compound & system & theory & remark & result \\
\hline
F-43m phase of ZnTe with Na-for-Zn substitution at 6.25% of the Zn positions (doping level 1.1×10²¹ cm⁻³) & periodically repeated neutral impurity, at the pure host's r2SCAN+rVV10 lattice constants, SOC not included & DFT (r2SCAN) & not checked against measurements & ΔE$_V$ on doping (host-core aligned) 0.106 eV; retained spectral weight at the valence band maximum (VBM) 94 %; VBM weight on Na 0.1 %; E$_C$(doped) − E$_C$(undoped) with the host cores aligned 0.150 eV; retained spectral weight at the conduction band minimum (CBM) 88 %; Na share of the CB edge 0.1 % \\
crystalline silicon (Fd-3m) with 7.7×10²⁰ cm⁻³ of zinc impurities occupying 1.56% of the lattice sites & periodic dopants in the neutral charge state, lattice vectors of the r2SCAN-relaxed undoped host, spin-orbit effects omitted & DFT (r2SCAN) & not checked against measurements & doping-induced shift of the lowest sublevel of the split valence band edge -0.522 eV; spectral weight in the lowest-energy level arising from valence band edge splitting 23 %; E$_v$(doped) − E$_v$(undoped) for the second-lowest sublevel of the split edge 0.309 eV; spectral weight (SW) of the second lowest of the levels split from the top of the valence band 76 % \\
a-In-Ga-O (cation ratio In:Ga = 3:1) & O atom (bonded to 3 In; 3.26 Å from the defect) at interstitial H (charge -1; as a hydroxyl; nearest metals Ga at 2.4 Å, In at 2.6 Å, In at 2.7 Å, In at 2.8 Å and In at 2.9 Å) & DFT (r2SCAN) & such values missed their lab check; a learned potential made the glass; metals trap two of the electrons, and in HSE06 such forms are almost never as stable as charge +1; includes a lasting rearrangement of the glass; the sign means little, as η is near 1 & ¹⁷O quadrupole coupling C_Q (eQV_zz/h) 4.85 MHz; asymmetry η$_Q$ of the quadrupole coupling tensor 0.95 \\
monoclinic gallium oxide & Te$_\text{O}$, charge +1, spin 1/2, on the O site with 3 Ga at a mean 1.91 Å, about Cs symmetry, nucleus: O with 4 Ga at 1.87 to 2.14 Å, 3.09 Å from the atom with the most spin & hybrid DFT (HSE06) & this charge is never the stable one & oxygen-17 hyperfine interaction tensor eigenvalue closest to zero -10.5 MHz; ¹⁷O HFC principal value A$_{ii}$ (second largest in magnitude) -10.9 MHz; largest-magnitude principal value of the ¹⁷O hyperfine tensor -21.6 MHz; core-polarisation term of the isotropic ¹⁷O HFCC 2.65 MHz \\